First-principles data

Ca1 Mn2 P4 Sr1 in Amm2 / r2SCAN meta-GGA / ΔH_f -0.94 eV atom⁻¹
Al4 Cd2 Nb3 Zr5 in Pmm2 / r2SCAN meta-GGA / ΔH_f -0.31 eV atom⁻¹
BaTe3 in P-421m / r2SCAN+rVV10 / rigidity modulus 20 GPa / Young's modulus 49 GPa
Hg1 O4 S1 in C2/c / r2SCANh / calculated E_g^dir 3.58 eV / ρ 6.04 g/cc / ΔE vs. competing phases 63 meV per atom [experimental value: Hg1 O4 S1 (Pmn21): density 6.47 g/cm³]
Lu1 N1 Ta1 in P4/nmm, spin polarization neglected / r2SCAN meta-GGA / ρ 13.64 g/cc / cohesive energy per atom 7.03 eV atom⁻¹ / DOS at the Fermi level 0.37 per eV per atom
Co4 In1 Y1 in F-43m, double counting: fixed, kelvin: 600 / PBEsol+DMFT at 600 K with a fixed double counting / share of the density of states projected onto magnetic ions at the poorer gap edge in dynamical mean-field theory (0 if there is no gap or a wide band sets it) 0.0 %
tavorite-type LiFe(SO4)F / r2SCAN+U / ρ 3.23 g/cc / ΔE vs. competing phases 9 meV per atom [experimental value: density 3.23 g/cm³ (triclinic)]
Ag1 K2 S4 V1 in Fddd / HSE06 hybrid DFT / calculated E_g^dir 2.40 eV
RbOH·2H2O in P4mm / r2SCAN+rVV10 / ρ 2.69 g/cc / cohesive energy per atom 3.60 eV atom⁻¹
As6 Hf4 Os7 in Im-3m / DFT (PBE) / ΔH_f -0.33 eV atom⁻¹
F1 Fe1 H2 O2 in C2, transition: Néel / r2SCAN linear response, mean field / mean-field Néel temperature T_N from linear-response theory 737 K
Cr1 N2 Sc1 in R-3m / DFT (PBE) / ΔH_f -1.22 eV atom⁻¹
As3 Li4 O20 V5 in Pm / HSE06 hybrid DFT / calculated E_g^dir 3.07 eV / ρ 3.50 g/cc
Ti3Sb in Pm-3n / DFT (PBEsol) / ρ 6.45 g/cc / DOS at the Fermi level 1.75 per eV per atom
B2 Co1 O4 in Pc / r2SCAN+U / maximum magnetic moment on an individual atom 2.53 μB / magnetization 0.00 T / ferromagnetic stabilization energy relative to the lowest competing magnetic order -7 meV per magnetic atom
H1 Hf4 Sb2 in I4/mmm / r2SCAN meta-GGA / K_0 125 GPa
Ba1 Li2 Se2 in I4/mmm / r2SCAN meta-GGA / mean atomic volume 23.1 Å3/atom
F6 Pt1 Tl2 in Fm-3m / r2SCAN with spin-orbit coupling / valence-band-edge valley splitting calculated with r²SCAN 0.000 meV
Li1 Mn2 N1 Se1 in P4/mmm / r2SCAN meta-GGA / ΔH_f -0.79 eV atom⁻¹
B2 Bi1 Ga1 O6 in R-3 / DD-r2SCANH with spin-orbit coupling / offset of the lowest direct gap above the band gap computed with DD-r²SCANH 0.23 eV
Al1 Na1 Se4 Zn2 in R-3m / r2SCAN+rVV10 / ρ 4.77 g/cc / ΔE vs. competing phases 39 meV per atom / cohesive energy per atom 3.36 eV atom⁻¹
Hf2Ir5AlB2 in P4/mbm / DFT (PBE) / ρ 16.43 g/cc / ΔE vs. competing phases 57 meV per atom / cohesive energy per atom 7.38 eV atom⁻¹ / DOS at the Fermi level 0.35 per eV per atom
K1 O3 Ta1 in Pm-3m / G0W0 with the Bethe-Salpeter equation (from r2SCAN) / lowest direct exciton energy (G0W0+BSE) 4.36 eV / calculated binding energy of the exciton associated with the optical gap 0.24 eV
Bi1 Li2 Mg1 in Fm-3m / r2SCAN meta-GGA / ΔH_f -0.35 eV atom⁻¹